formula	symmetry	method	energy of formation [eV per atom]
Co$_{4}$Pt	P2$_{1}$/m, monoclinic	r2SCAN+rVV10	-0.06